DFT results

## SrHfO3 (space group Cmcm)
HSE06 results
computed energy gap: 5.61 eV
observed: SrHfO3 (cubic perovskite, Pm-3m): band gap 6.1 eV

## Cu1 Fr1 Lu1 S3 (space group Cmcm)
HSE06 results
computed energy gap: 0.52 eV

## Ag2 F8 Pd1 Ru1 (space group P-1)
HSE06 results
computed energy gap: 2.20 eV

## Bi4 Th3 (space group I-43d)
HSE06 results
computed energy gap: 0.26 eV

## Cl1 I3 U1 (space group C2/m)
HSE06 results
computed energy gap: 1.98 eV

## Ca1 Nb2 O7 Tl2 (space group C2/m)
r2SCAN+rVV10 results
computed energy gap: 1.78 eV

## elpasolite K2NaLuF6
HSE06 results
computed energy gap: 8.39 eV

## Am1 Br6 Cs2 (space group P-3m1)
HSE06 results
computed energy gap: 0.73 eV

## Ba4 Cu5 Fe1 O14 Y2 (space group Cmmm)
HSE06 results
computed energy gap: 0.07 eV

## Cl8 K5 Rb3 (space group R-3m)
HSE06 results
computed energy gap: 6.47 eV

## K1 Li1 S3 Th1 (space group Cmcm)
HSE06 results
computed energy gap: 3.72 eV

## Ag1 O1 Te1 Y1 (space group P4/nmm)
HSE06 results
computed energy gap: 2.10 eV